Calculated properties

compound, space group, functional, remark, formation energy [eV per atom]
TiW2N, P4/nmm, TPSS, doubtful: it includes the strain energy of another functional's geometry, -0.8